Computed values

GeH3Cl in Cmc21, no. 36, 1 GPa / LDA / mean electron mass: 0.52 electron masses
CsTlCu2Cl4 in I222 / r2SCAN (remark: doubtful) / mean electron mass: 1.12 electron masses
Ge7S2SeTe4 in R3m, no. 160 / vdW-DF-C09 (remark: doubtful: the gap is so narrow that the bands may be inverted) / mean electron mass: 0.23 electron masses
VS2H in R3m, no. 160, uniaxial [1-100] strain of +3% / r2SCAN (remark: doubtful) / mean electron mass: 1.10 electron masses
IrBiSe in P213, no. 198, uniaxial [111] strain of -0.8% / GLLB-SC / mean electron mass: 0.25 electron masses
InAl5AsSb5 in P3m1, no. 156 / OFR2 / mean electron mass: 0.10 electron masses
In2F3 in C2/m, no. 12 / PBEsol / mean electron mass: 0.80 electron masses
Nb9AsO25 in P4/n, no. 85 / r2SCAN+rVV10 / mean electron mass: 1.01 electron masses
C7H10Se5 in P1, no. 1 / r2SCAN (remark: doubtful) / mean electron mass: 3.82 electron masses
ZrO2 in Pca21, no. 29, -3% isotropic strain within the (010) plane / MS1 / mean electron mass: 1.63 electron masses
Hf2TiSiO8 in P2/m, no. 10 / GLLB-SC (remark: doubtful) / mean electron mass: 1.74 electron masses
C10H8Br2F2N2Pd in P-1, no. 2 / rVV10 / mean electron mass: 2.22 electron masses